Computed values

1. As2Co2Nd (No. 139): PET-OMat-S (machine-learned potential) volume 16.8 Å³/atom